Computed values

Compound  System  Theory  Remark  Result
clean Si(001)-(2×1)  reaction SiH3Cl(g) → SiH2Cl* + H* (dissociative adsorption) at the two atoms of one dimer (bare Si and bare Si), surface supercell of 2.36 nm²  r2SCAN+rVV10  -  length of the newly formed Si-Si bond in the product 2.33 Å; formed H-Si bond length in the final state (FS) 1.49 Å
clean Si0.5Ge0.5(001)-(2×1), coherently strained to the Si lattice constant (−2.0%)  reaction SiH3CH3(g) → SiH2CH3* + H* (dissociative adsorption; SiH2CH3 goes to the Si atom and H to the Ge atom) at the two atoms of one dimer (bare Si and bare Ge), surface supercell of 2.36 nm²  r2SCAN+rVV10  one random arrangement of the alloy  length of the newly formed Si-Si bond in the product 2.34 Å; formed H-Ge bond length in the final state (FS) 1.54 Å
clean Si(001)-(2×1) surface with a nearby C atom in the nearest equivalent top site without a bond to the reaction site  reaction SiH2Cl2(g) → SiHCl2* + H* (dissociative adsorption) at the two atoms of one dimer (bare Si and bare Si), surface supercell of 2.36 nm²  r2SCAN+rVV10  -  length of the newly formed Si-Si bond in the product 2.33 Å; formed H-Si bond length in the final state (FS) 1.49 Å
clean Si(001)-(2×1) surface with a nearby Sn atom in the nearest equivalent top site without a bond to the reaction site  reaction SiH2Cl2(g) → SiHCl2* + H* (dissociative adsorption) at the two atoms of one dimer (bare Si and bare Si), surface supercell of 2.36 nm²  r2SCAN+rVV10  -  length of the newly formed Si-Si bond in the product 2.32 Å; formed H-Si bond length in the final state (FS) 1.49 Å
H-terminated Si0.75Ge0.25(001)-(2×1) apart from the reaction site, pseudomorphically strained to Si (−1.0%)  reaction SiH2Cl2(g) → SiH2Cl* + Cl* (dissociative adsorption) at the two atoms of one dimer (bare Si and bare Si), surface supercell of 2.36 nm²  r2SCAN+rVV10  one random arrangement of the alloy  length of the newly formed Si-Si bond in the product 2.33 Å; formed Cl-Si bond length in the final state (FS) 2.08 Å
otherwise hydrogen-terminated Si(001) 2x1 surface  reaction SiH2Cl2(g) → SiH2Cl* + Cl* (dissociative adsorption; SiH2Cl goes to the Si atom and Cl to the Ga atom) at the two atoms of one dimer (bare Si and bare Ga), surface supercell of 2.36 nm²  r2SCAN+rVV10  -  length of the newly formed Si-Si bond in the product 2.34 Å; formed Cl-Ga bond length in the final state (FS) 2.19 Å
clean Si0.25Ge0.75(001)-2×1, strained to the lattice of Si (−3.0%)  reaction SiH2Cl2(g) → SiHCl2* + H* (dissociative adsorption) at the two atoms of one dimer (bare Si and bare Si), 2.36 nm² cell  r2SCAN+rVV10  one random arrangement of the alloy  length of the newly formed Si-Si bond in the product 2.32 Å; formed H-Si bond length in the final state (FS) 1.49 Å